Simulation summary

Compound	Case	Functional	Remark	Result
the gas-phase abstraction IrCl3 + SiH3 → IrCl2 + SiH3Cl	-	CCSD(T)//ωB97X-D3(BJ)	the same calculation in ωB97M-V missed its lab check on activation energies; strong spin-orbit coupling is left out; its basis overbinds saddles with such heavy atoms, so the barrier is probably too low	ΔH‡ for the quartet channel at T = 298 K referenced to the isolated reactants -185.4 kJ mol⁻¹
gas-phase reaction SiH2(NMe2)2 + H2O → SiH(NMe2)2(OH) + H2	-	PBE0-D3(BJ)	not checked against measurements; the barrier from the reactants' complex may be much higher	one-step barrier height in enthalpy at 298 K with respect to the free reactants 108.2 kJ mol⁻¹; ΔS_act at 298 K, 1 bar (one step, reactants at infinite separation) -160 J/(mol K)
gas-phase reaction MoO2HF → MoO2 + HF	-	r2SCAN-D4//ωB97M-V	not checked against measurements; the saddle lies below the separated products; the program warned about an electronic state; the products need a change of spin	enthalpy of activation, ΔH‡, at T = 298 K for one step 284.5 kJ mol⁻¹
gas-phase reaction Ir(allyl)(C2H4)2 + NH3 → Ir(NH2)(C2H4)2 + propene	-	PBE0-D3(BJ)	not checked against measurements; the saddle lies below the separated products; the barrier from the reactants' complex may be much higher	one-step barrier height in enthalpy at 298 K with respect to the free reactants 103.0 kJ mol⁻¹; ΔS_act at 298 K, 1 bar (one step, reactants at infinite separation) -173 J/(mol K)
gas-phase reaction Al(CH3CH(CH2)CH3)2(CH3) → Al(CH3CH(CH2)CH3)(CH3)2 + CH3CHCH2	-	RPBE//PBE0-D3(BJ)	the same calculation in ωB97M-V missed its lab check on main-group barriers	ΔH‡ at 298 K for one step 134.5 kJ mol⁻¹
the gas-phase reaction Sn(tBu)(NMe2)3 → SnH(tBu)(NMe2)2 + MeN=CH2	-	PBE0-D3(BJ)	not checked against measurements	enthalpy of activation, ΔH‡, at T = 298 K for one step 225.1 kJ mol⁻¹; molar entropy of activation for one step at 298 K and 1 bar -10 J/(mol K)
gas-phase reaction Hf(CH3)2Cp2 + Si(NH2)4 → Hf(NHSi(NH2)3)(CH3)Cp2 + CH4	second reactant: a molecular model of an amino group; surface modeled: silicon nitride	PW6B95-D3(BJ)//ωB97X-D3(BJ)	not checked against measurements	activation enthalpy ΔH‡ at 298 K for the singlet pathway from isolated reactants 53.5 kJ mol⁻¹
gas-phase reaction CH3N(CH3)CHO → HN(CH3)2 + CO	-	rev-vdW-DF2//PBE0-D3(BJ)	the same calculation in ωB97M-V missed its lab check on main-group barriers	ΔH‡ at 298 K for one step 309.0 kJ mol⁻¹
gas-phase reaction Zn(NEtMe)2 → Zn(NHMe)(NEtMe) + C2H4	-	PBE0-D3(BJ)	not checked against measurements	enthalpy of activation, ΔH‡, at T = 298 K for one step 257.0 kJ mol⁻¹; molar entropy of activation for one step at 298 K and 1 bar 3 J/(mol K)
gas-phase reaction SbH2(NiPr2) → SbH2(NHiPr) + propene	-	ωB97M(2)//PBE0-D3(BJ)	not checked against measurements	enthalpy of activation, ΔH‡, at T = 298 K for one step 262.9 kJ mol⁻¹
TiCl4 + (CH3)2NNH2 → Ti(CH3N(CH3)NH)Cl3 + HCl (protonolysis, gas phase)	-	ωB97M-V//ωB97X-D3(BJ)	this method missed its lab check on activation energies	activation enthalpy ΔH‡ at 298 K for the singlet pathway from isolated reactants 10.1 kJ mol⁻¹
the gas-phase reaction Ti(OMe)3(OtBu) → Ti(OH)(OMe)3 + Me2C=CH2	-	ωB97M(2)//PBE0-D3(BJ)	not checked against measurements	enthalpy of activation, ΔH‡, at T = 298 K for one step 219.8 kJ mol⁻¹
gas-phase reaction BiH2(OMe) → BiH + MeOH	-	ωB97M-V//PBE0-D3(BJ)	not checked against measurements; the products need a change of spin	enthalpy of activation, ΔH‡, at T = 298 K for one step 153.9 kJ mol⁻¹; ΔG^‡ for one step at 298 K, 1 bar 153 kJ mol⁻¹; ΔG^‡ for one step at 500 K, 1 bar 152 kJ mol⁻¹; ΔG^‡ for one step at 700 K, 1 bar 152 kJ mol⁻¹
the gas-phase reaction TaEtF4 → TaHF4 + C2H4	-	ωB97M(2)//PBE0-D3(BJ)	not checked against measurements; the saddle lies below the separated products	enthalpy of activation, ΔH‡, at T = 298 K for one step 141.7 kJ mol⁻¹
gas-phase reaction Mo(MeCp)(CO)2(NO) + SiH(NH2)3 → MoH(CO)2(NO) + Si(NH2)3(cyclo[C(CH3)CHCHCHCH])	second reactant: a molecular model of a hydride on nitride; surface modeled: silicon nitride	ωB97M-V//ωB97X-D3(BJ)	not checked against measurements; the saddle lies below the separated products; another of the model's groups binds in the highest saddle, which may lie too low	activation enthalpy ΔH‡ at 298 K for the singlet pathway from isolated reactants 153.5 kJ mol⁻¹
the gas-phase ligand exchange TaI5 + SiH3N(CH3)2 → Ta(N(CH3)2)I4 + SiH3I	-	r2SCAN-D4//ωB97X-D3(BJ)	not checked against measurements	activation enthalpy ΔH‡ at 298 K for the singlet pathway from isolated reactants 49.2 kJ mol⁻¹
gas-phase reaction In(OiPr) → InH + Me2CO	-	PBE0-D3(BJ)//ωB97M-V	not checked against measurements; the saddle lies below the separated products	enthalpy of activation, ΔH‡, at T = 298 K for one step 111.6 kJ mol⁻¹
gas-phase abstraction Ru(cymene)(chd) + H → Ru(cyclo[C(CH(CH3)2)CHCHC(CH2)CHCH])(chd) + H2	chd: 1,3-cyclohexadiene, cymene: p-cymene	ωB97M-V//ωB97X-D3(BJ)	this method missed its lab check on activation energies	activation enthalpy at 298 K relative to the separated reactants on the doublet surface 27.0 kJ mol⁻¹
gas-phase reaction InH2(NEtMe) → InH2(NHMe) + C2H4	-	CCSD(T)//PBE0-D3(BJ)	not checked against measurements	enthalpy of activation, ΔH‡, at T = 298 K for one step 274.2 kJ mol⁻¹
homogeneous gas reaction in which AlF3 and SiCl4 swap ligands to yield AlClF2 and SiCl3F	-	PBE0-D3(BJ)//ωB97X-D3(BJ)	not checked against measurements	activation enthalpy ΔH‡ at 298 K for the singlet pathway from isolated reactants 4.1 kJ mol⁻¹
gas-phase reaction GeEt2 → GeHEt + C2H4	-	r2SCAN-D4//PBE0-D3(BJ)	not checked against measurements; the saddle lies below the separated products	enthalpy of activation, ΔH‡, at T = 298 K for one step 48.3 kJ mol⁻¹
the gas-phase ligand exchange BCl3 + SiH2I2 → BCl2I + SiH2ClI	-	ωB97M-V//ωB97X-D3(BJ)	not checked against measurements	activation enthalpy ΔH‡ at 298 K for the singlet pathway from isolated reactants 122.8 kJ mol⁻¹
gas-phase oxidative addition RhCp(CO) + CH3OH → RhH(CH3O)Cp(CO)	-	CCSD(T)//ωB97X-D3(BJ)	the same calculation in ωB97M-V missed its lab check on activation energies; its basis overbinds saddles with such heavy atoms, so the barrier is probably too low	activation enthalpy ΔH‡ at 298 K for the singlet pathway from isolated reactants -5.9 kJ mol⁻¹
the gas-phase oxidative addition MoCp2 + CH3OH → MoH(CH3O)Cp2	-	PW6B95-D3(BJ)//ωB97X-D3(BJ)	the same calculation in ωB97M-V missed its lab check on activation energies	activation enthalpy ΔH‡ at 298 K for the singlet pathway from isolated reactants 39.5 kJ mol⁻¹
gas-phase reaction SiCl(CH3)3 + cyclo[OSiH2OSiH2] → Si(CH3)3(OSiH2OSiH2Cl)	second reactant: a molecular model of a siloxane ring of two Si; surface modeled: silica	r2SCAN-D4//ωB97X-D3(BJ)	not checked against measurements	activation enthalpy ΔH‡ at 298 K for the singlet pathway from isolated reactants 67.4 kJ mol⁻¹
the gas-phase reaction La(OMe)3 + H2O → La(OH)(OMe)2 + MeOH	-	CCSD(T)//PBE0-D3(BJ)	not checked against measurements; the saddle lies below the separated products; the reactants first form a complex; the barrier from the reactants' complex may be much higher	one-step barrier height in enthalpy at 298 K with respect to the free reactants -65.4 kJ mol⁻¹
gas-phase reaction V(NHtBu)4 → V(NH2)(NHtBu)3 + Me2C=CH2	-	ωB97M-V//PBE0-D3(BJ)	not checked against measurements	enthalpy of activation, ΔH‡, at T = 298 K for one step 290.0 kJ mol⁻¹; ΔG^‡ for one step at 298 K, 1 bar 290 kJ mol⁻¹; ΔG^‡ for one step at 500 K, 1 bar 291 kJ mol⁻¹; ΔG^‡ for one step at 700 K, 1 bar 291 kJ mol⁻¹
gas-phase reaction SiH3(NSi2H6) + H2O → SiH2(NSi2H6)(OH) + H2	NSi2H6: disilylamido	ωB97M-V//PBE0-D3(BJ)	not checked against measurements; the barrier from the reactants' complex may be much higher	one-step barrier height in enthalpy at 298 K with respect to the free reactants 127.6 kJ mol⁻¹; Gibbs free energy of activation at 298 K and 1 bar (one step, relative to separated reactants) 173 kJ mol⁻¹; Gibbs free energy of activation at 500 K and 1 bar (one step, relative to separated reactants) 205 kJ mol⁻¹; Gibbs free energy of activation at 700 K and 1 bar (one step, relative to separated reactants) 236 kJ mol⁻¹
gas-phase reaction Hf(OEt)4 + NH3 → Hf(NH2)(OEt)3 + EtOH	-	CCSD(T)//PBE0-D3(BJ)	not checked against measurements; the saddle lies below the separated products; the barrier from the reactants' complex may be much higher	one-step barrier height in enthalpy at 298 K with respect to the free reactants 40.5 kJ mol⁻¹
gas-phase reaction InH2(NMe2) → InH3 + MeN=CH2	-	r2SCAN-D4//PBE0-D3(BJ)	not checked against measurements	enthalpy of activation, ΔH‡, at T = 298 K for one step 128.4 kJ mol⁻¹
gas-phase reaction Si(CH3)3(N(CH3)2) + Si(OH)(OSiH3)3 → Si(CH3)3(OSi(OSiH3)3) + HN(CH3)2	second reactant: a molecular model of a lone silanol; surface modeled: silica	r2SCAN-D4//ωB97X-D3(BJ)	not checked against measurements	activation enthalpy ΔH‡ at 298 K for the singlet pathway from isolated reactants 16.1 kJ mol⁻¹
gas-phase reaction Ru(C2H5)Cp(CO) + Si(OH)3(Si(OH)3) → Ru(Si(OH)3)2(C2H5)Cp(CO)	second reactant: a molecular model of an oxygen vacancy, which is an Si-Si bond; surface modeled: silica	ωB97M-V//ωB97X-D3(BJ)	not checked against measurements	activation enthalpy ΔH‡ at 298 K for the singlet pathway from isolated reactants 64.1 kJ mol⁻¹